Simulation summary

6-fold site of α-AlF3(01-12), vacancy left by removing a top Al atom (originally bonded to 6 F) and 3 F, 1.92 nm² supercell / r²SCAN+rVV10 (remark: not checked against measurements) / change in energy once the other metal atoms can change sites: -0.47 eV